We ran r2SCAN+rVV10 on one Ar atom in amorphous Y2Si2O7 (at one cell's bottleneck, in a ring of 4 Y, 2 Si and 6 O atoms, centred 1.83 Å from the nearest atom of the undisturbed glass, closest contact Ar to O 2.56 Å) (remark: a learned potential made the glass; bonds of the glass change; one of the path's saddles is unconfirmed, so the barrier may be too low) and found that its hop length is 4.0 Å, its maximum displacement of any glass atom between the initial and final states of the hop is 1.6 Å, its single-hop migration barrier from the shallower site (coarser settings) is 0.87 eV and its E$_m$ of that single hop from its lower-energy site (coarser settings) is 2.36 eV.
We ran PBEsol with a finer k-mesh on r2SCAN+rVV10 geometries on a shorted capacitor of polar (Pca21) Hf0.5Zr0.5O2 (001) on Ti-ended TiN(111) and under Nb-ended NbN(111) (8 cation planes thick, ordered alloy, rock-salt TiN and rock-salt NbN strained to fit the film, abrupt single-domain model, polarization counted from cubic fluorite, polarized away from the top interface) (remark: the same calculation in HSE06 missed its lab check; an electrode reconstructed; the film became distorted at an interface) and found that its electron barrier Φ$_e$ at the interface with negative bound polarization charge is 0.84 eV, its electron Schottky barrier height with polarization pointing toward the interface is 0.30 eV, its hole barrier height for polarization directed away from the interface is 3.17 eV and its φ$_{Bp}$ at the interface where P points from the film into the electrode is 3.71 eV.
We ran HSE on K on Sc's site in cubic Sc2O3 (Ia-3) (on the 8a site with 6 O neighbours at a mean 2.12 Å, with the pure elements as reservoirs) (remark: a hybrid suits this metal reservoir poorly; not checked against measurements) and found that its formation energy (E$_F$ = E$_g$/2) is 7.75 eV, its ground-state defect charge for E$_F$ − E$_V$ = E$_g$/2 is -2 e, its E$_f$(q = +2, E$_F$ = E$_{VBM}$) is 10.37 eV, its E$_f$(q = +1, E$_F$ = E$_{VBM}$) is 10.78 eV, its E$_f$(q = 0, E$_F$ = E$_{VBM}$) is 11.41 eV and its E$_f$(q = -1, E$_F$ = E$_{VBM}$) is 12.36 eV.
When the etch step (*O)3SiF + HF(g) + iPrOH(g) → (*O)2SiF2 + *OH + CH3(CH(CH3)(OH))(g) (HF breaking the Si-O back bond, with iPrOH as the proton's relay) on amorphous SiO$_2$ surface with a coverage of 4.1 OH/nm² (attack on the 1.61 Å bond of the Si with pre-reaction bonds to F (1.58 Å) and O (1.60, 1.61, 1.63 Å), in a cell of 1.45 nm²) is calculated with transition-state theory on r2SCAN+rVV10 (remark: this method missed its lab check on barriers; a higher saddle may lie on the way; one patch of a glass that a learned potential made; one site of one small amorphous model; the reference surface relaxed to a lower form; the surface is metastable, as it has a lower form), the log10 k (k in s⁻¹, reaction from the adsorbed state, 25 °C) is -4.7, the log10 k (k in s⁻¹, reaction from the adsorbed state, 250 °C) is 2.5 and the log10 k (k in s⁻¹, reaction from the adsorbed state, 600 °C) is 6.3.